Computed values

| formula | symmetry | theory | remark | excess of the least direct gap over the band gap by DD-r2SCANH [eV] |
|---|---|---|---|---|
| Pb$_9$(ClO$_4$)$_2$F$_{16}$ | R-3 | DD-r2SCANH with spin-orbit coupling | - | 0.07 |
| α-bismuth tantalate | - | DD-r2SCANH with spin-orbit coupling | - | 0.00 |
| CsTe$_4$ | P2$_1$/c | DD-r2SCANH with spin-orbit coupling | - | 0.00 |
| YBiO$_4$ | P2/c | DD-r2SCANH with spin-orbit coupling | - | 0.06 |
| La3GaOS5 | #62 | DD-r2SCANH with spin-orbit coupling | - | 0.00 |
| Ag2InAlSe4 | I-4 | DD-r2SCANH with spin-orbit coupling | - | 0.00 |
| mullite-type Bi$_2$Al$_4$O$_9$ | - | DD-r2SCANH with spin-orbit coupling | - | 0.00 |
| Mg3Hg2Se5 | C2 | DD-r2SCANH with spin-orbit coupling | - | 0.00 |
| K2Si4O9 | P-1 | DD-r2SCANH | - | 0.09 |
| BeAl$_2$SiN$_4$ | Pmn2$_1$ | DD-r2SCANH | - | 0.08 |
| γ-TeO2 | P212121 | DD-r2SCANH with spin-orbit coupling | - | 0.22 |
| K$_2$AgNbS$_4$ | Fddd | DD-r2SCANH with spin-orbit coupling | - | 0.00 |
| KSrNb$_2$O$_6$F | Imma | DD-r2SCANH with spin-orbit coupling | - | 0.31 |
| Cd$_2$BeO$_3$ | Cmc2$_1$ | DD-r2SCANH with spin-orbit coupling | - | 0.20 |
| TmBiO$_3$ | R3c | DD-r2SCANH | 4f levels left out | 0.19 |
| Mg2CdZnS4 | Pmn21 | DD-r2SCANH with spin-orbit coupling | - | 0.00 |